First-principles data

the reaction CH3CCH3* → CH3CCH2* + H* on Al-terminated Al3Ti(110) | harmonic transition-state theory on RPBE//rev-vdW-DF2 | lg(k_fwd/s⁻¹) at 200 °C 0.2 | lg(k_fwd/s⁻¹) at 300 °C 2.5 | lg(k_fwd/s⁻¹) at 400 °C 4.0 | log10(k_rev/s⁻¹) at 300 °C, per site at unit coverages 5.0
substitutional gallium (Ga_Hf) near the interface in an amorphous HfO₂-on-InGaZn₄O₇ stack, both layers amorphous, 6.1 Å into the amorphous HfO2 from interface 1, at a site bonded to 7 O, Fermi level at the VBM of amorphous InGaZn4O7, against α-Ga and hcp Hf | HISS (remark: one site in one model; a hybrid's energy for a metal is a doubtful reference; not checked against measurements) | formation energy of the 0 charge state 7.51 eV | formation energy of the -1 charge state 9.32 eV
p(2×2) asymmetric-dimer phase of clean Si₀.₅Ge₀.₅(100), reacted HCl (split into Cl (on Si) and H (on Ge)), surface coverage 0.82 nm⁻² | r2SCAN on r2SCAN+rVV10 geometries (remark: one random arrangement of the alloy; other products may be lower) | adsorption-induced vacuum level shift ΔE_vac (relative to the surface without adsorbate) 0.09 eV
gaseous ZrClBr, name: bromochlorozirconium | ωB97M-V//ωB97X-D3(BJ) (remark: the singlet is spin-contaminated, so the true gap is probably about twice this) | singlet energy relative to the triplet (without ZPE) 0.09 eV
Ru(0001) (clean surface), Cl atom (bonded to Zr, and to 2 Ru of the surface; one of 2 alike) of intact adsorbed ZrCl4, surface coverage 0.99 nm⁻² | PBEsol ΔSCF on r2SCAN+rVV10 geometries (remark: its lab check passed, but had no case like this) | Cl 2p3/2 core-level binding energy (CLBE, Fermi-level reference, aligned to one measured peak) 199.08 eV
Y,Ta-codoped polar orthorhombic ZrO₂ (Pca2₁) with 6.25% Y and 6.25% Ta on the cation sites, (001) thin film under +2% biaxial strain, one quasirandom Zr₂₈Y₂Ta₂O₆₄ supercell | r2SCAN (remark: not checked against measurements) | mean strain-clamped static permittivity, electronic plus ionic 30.0 | out-of-plane static dielectric constant at fixed strain 32.1 | ε∞ (mean) 4.99 | clamped static relative permittivity along a (long axis) 22.7 | ε22(0), electronic plus ionic, at fixed strain 35.2 | static dielectric tensor component ε33 at fixed strain, with 3 along the polar axis c 32.1
CN adsorbed on the ScSi (010) face terminated by scandium and silicon (c axis shortest, b axis longest) | r2SCAN+rVV10//rev-vdW-DF2 (remark: the same calculation in rev-vdW-DF2 missed its lab check; the program warned about an electronic state) | formation energy relative to CH₄(g), NH₃(g) and H₂(g) 1.44 eV
gaseous InS, name: indium monosulfide | ωB97M-V//ωB97X-D3(BJ) (remark: not checked against measurements) | vertical ionization energy 8.72 eV | adiabatic IE 8.30 eV | vertical electron affinity EA_v 2.64 eV | electron affinity E(optimized neutral) − E(optimized anion) 2.65 eV | vertical detachment energy of the anion 2.66 eV
P63mc phase of GaN incorporating 2.7×10²¹ Te atoms per cm³ in place of 6.25% of its N atoms, regularly spaced neutral dopants, constrained to the pristine r2SCAN cell, no SO coupling | TASK on r2SCAN geometries (remark: not checked against measurements; its carriers are neither clearly free nor bound; the valence band edge is ill-defined) | theoretical centre of gravity of the impurity band in the band gap above the top of the valence band 0.62 eV | theoretical minimum energy E_min of the impurity-derived gap states (vs. VBM) -0.19 eV | theoretical maximum energy of the in-gap impurity band (IB), referenced to Ev 1.18 eV | in-gap impurity band filling 100 % | proportion of the impurity-induced gap states residing on tellurium 39 % | weight of the in-gap impurity band on the neighbors of Te 15 %
gas-phase ion-pair formation e⁻ + AlH3(NMe3) → AlH3⁻ + NMe3⁺ + e⁻ | CCSD(T)//ωB97X-D3(BJ) (remark: not checked against measurements) | thermochemical reaction threshold ΔE(0 K) 8.86 eV
elementary step CHCC* → CH* + C2* on CoSi(100) with mixed Co/Si termination | rev-vdW-DF2 (remark: this method missed its lab check) | activation barrier relative to the adsorbed reactant 1.62 eV
bare (010) surface of NiSi (space group Pnma, b < a and b < c), surface Si atom (bonded to 4 Ni and Si, and to Cl of the adsorbate; 0.1 Å above the adsorbate-free surface's top heavy atom) beside reacted SiH3Cl (split into SiH3 (on Ni and Si) and Cl (on Si)), surface coverage 0.89 nm⁻² | r2SCAN on r2SCAN+rVV10 geometries (remark: the thin slab distorts; the surface is metastable, as it has a lower form; other products may be lower) | initial-state Bader charge of Si (no core hole) 0.84 e | final-state Bader charge of Si, including the core-hole charge 0.06 e
low quartz (silica), zinc substituting for silicon (ZnSi) | DD-RSH-CAM (remark: the host's gap may be too wide) | charge-state transition level (1-/2-) referenced to the VBM 5.47 eV | charge-state transition level (1-/2-) under the CBM 5.46 eV
gaseous B(OH)2, name: dihydroxoboron | r2SCAN-D4//ωB97X-D3(BJ) (remark: not checked against measurements) | vertical ionization energy 8.57 eV | adiabatic IE 6.92 eV | vertical electron affinity EA_v 0.04 eV | electron affinity E(optimized neutral) − E(optimized anion) 0.27 eV | vertical detachment energy of the anion 0.55 eV
Si(100)-(2×1), with one H on each dimer atom, SiH3Cl adsorbed, 1.18 nm² cell, gas at 10 Pa | transition-state theory on ωB97M-V//r2SCAN+rVV10 (remark: not checked against measurements) | log₁₀ of the equilibrium fractional surface coverage of the undissociated molecule at 250 °C, reactions excluded -8.6
OH-terminated amorphous HfO₂ (6.7 OH nm⁻²), reaction O-[C3H9Si]* + HfI4 → O-HfI3* + [C3H9Si]I at a full inhibitor layer of (dimethylamino)trimethylsilane (bound by SiMe3(NMe2) + H* → SiC3H9* + C2H7N; 2.5 per nm²), less one molecule per cell,, lateral cell area: 1.19 nm² | rev-vdW-DF2//r2SCAN+rVV10 (remark: not checked against measurements; one patch of a glass that a learned potential made) | transition-state energy relative to the separated reactants 0.29 eV | activation energy from the adsorbed state 1.24 eV | E(adsorbed products) − E(separated reactants) -0.75 eV | E(separated products) − E(separated reactants) -0.44 eV